{"formula": "gaseous FeBr2(CO)4⁻", "case": "doublet, anion of: dibromotetracarbonyliron", "xc": "ωB97X-D3(BJ)", "largest ∠C–Fe–C [deg]": 179}
{"formula": "gaseous FeBr(CO)4⁺", "case": "singlet, cation of: bromotetracarbonyliron", "xc": "ωB97X-D3(BJ)", "remark": "a ground state's spin is unsure", "largest ∠C–Fe–C [deg]": 170}